Computed values

At the r²SCAN ΔSCF on r²SCAN+rVV10 geometries level, a surface Hf atom (bonded to 3 O and 3 F, and to Cl of the adsorbate; 2.2 Å below the adsorbate-free surface's top heavy atom) beside intact adsorbed SiMe3Cl on fluorinated monoclinic HfO2(-111), with 18.3 F per nm² (coverage 0.76 per nm²) (remark: its lab check passed, but had no case like this; the surface is metastable, as it has a lower form; its calibration, in a metal, may not carry over; a bond of the surface opens; less sure for a transition metal in a compound) shows a Hf 4f7/2 BE (vs. E_vac of the adsorbate-free surface, one-point calibration to experiment) of 24.67 eV.